Formula	Symmetry	Theory	Remark	Electron band mass [m0]
Ba₃GeS₅	P-43m	PBEsol+D3	-	0.66
Mg₃Zn₃S₂Te₄	P1	PBEsol+U	-	0.16
Ca2Zn3Se5	R3m	LDA	-	0.15
ordered Cd₀.₈Mg₀.₂Se₀.₈Te₀.₂	Imm2	HISS	-	0.15
Ag4Au2TaNbSe4S4	Pmm2	r2SCAN	-	0.41
InGa2BAsP3	Cm	LDA	doubtful: the gap is so narrow that the bands may be inverted	0.14
ordered BeZnS₁.₅Se₀.₅	Pm	AM05	-	0.53
cubic double perovskite Sr₂MnTeO₆	-	HSE12s	not the ground state	0.34